{"compound": "clean Cu(111) surface", "system": "surface Cu atom (bonded to 9 Cu, and to N of the adsorbate; 0.4 Å above the adsorbate-free surface's top heavy atom; one of 3 alike) beside intact adsorbed ZrCp(NMe2)3, adsorption density 0.67 nm⁻²", "method": "r2SCAN on r2SCAN+rVV10 geometries", "Bader charge of Cu (ground state) [e]": 0.07, "Bader charge of Cu (with the core hole, counting its charge) [e]": 0.56}